Tl2PdFBr3 [Amm2], S substituting for Br (site 1 of 2), 1 in 12 by r2SCAN+rVV10 => energy of substitution 1.67 eV
cuprite Cu2O, In-on-Cu substitution (InCu), 1 in 32 by PBEsol => energy of substitution 0.04 eV
rhombohedral BaTiO3, Lu-on-Ba substitution (LuBa), 1 in 9 by SevenNet-0 (machine-learned potential) => energy of substitution -0.82 eV
CoCu7 [P2/m], Au substituting for Cu (site 4 of 5), 1 in 28 by PBEsol => energy of substitution 0.08 eV
trigonal TiMoS2Se2 [P3m1], Cl-on-S substitution (ClS) (next to 3 Ti), 1 in 8 by PET-OMAD-S (machine-learned potential) (remark: doubtful: it includes the strain energy of another functional's geometry) => energy of substitution -0.76 eV
monoclinic TiSe2 [C2/m], Ta-on-Ti substitution (TaTi), 1 in 12 by r2SCAN+D3(BJ) => energy of substitution 1.03 eV
triclinic Cr2Hf2C3 [P-1], Mo-on-Cr substitution (MoCr), 1 in 10 by PBEsol => energy of substitution 0.19 eV
orthorhombic Cd3ZnSe2Te2 [Pmm2], In-on-Cd substitution (InCd) (site 1 of 3), 1 in 12 by vdW-DF3-opt2 => energy of substitution 0.73 eV
orthorhombic Ba2Pd3AgIn4 [C222], Tl-on-In substitution (TlIn) (site 2 of 3), 1 in 12 by BEEF-vdW => energy of substitution 0.44 eV
monoclinic ZrTaIr2Si2 [P21/m], Al-on-Si substitution (AlSi) (9-fold site), 1 in 8 by r2SCAN => energy of substitution 0.78 eV
trigonal Hf2TaS4Te2 [P3m1], Se-on-Te substitution (SeTe) (next to 3 Ta), 1 in 8 by r2SCAN (remark: doubtful: it includes the strain energy of another functional's geometry) => energy of substitution -0.74 eV
triclinic BiTaO4, Ga-on-Bi substitution (GaBi) (site 1 of 2), 1 in 4 by r2SCAN => energy of substitution -0.79 eV
rhombohedral ScCuOS [R-3m], Se-on-O substitution (SeO), 1 in 8 by r2SCAN+D3(BJ)-ATM => energy of substitution 5.32 eV
Heusler FeCo2Ge [Fm-3m], Re substituting for Fe, 1 in 8 by PET-OMat-S (machine-learned potential) => energy of substitution 1.81 eV
trigonal CaIn2Ge2 [P-3m1], La-on-Ca substitution (LaCa), 1 in 6 by HSE06 => energy of substitution -0.59 eV
V4AuC2S [P-6m2], Fe substituting for V (site 2 of 2), 1 in 16 by PET-OMat-S (machine-learned potential) => energy of substitution 1.28 eV